Crystal, Symmetry, System, Method, Result
GaKGeS4, I-4, -, DFT (r2SCAN), lowest Γ-point phonon frequency excluding acoustic modes (imaginary reported as negative) 76.84 cm^-1; average ε∞ 4.501; zero-frequency electronic refractive index (directional average) 2.122; double refraction (ne − no) -0.058
Al2Nb, P6/mmm, -, DFT (PBEsol), lowest Γ-point phonon frequency excluding acoustic modes (imaginary reported as negative) 106.4 cm^-1
WB2, R-3m, -, DFT (PBEsol), lowest Γ-point phonon frequency excluding acoustic modes (imaginary reported as negative) 138.9 cm^-1
AlGaZn2, C2/m, external pressure of 4 GPa, hybrid DFT (HSE06), lowest Γ-point phonon frequency excluding acoustic modes (imaginary reported as negative) 78.48 cm^-1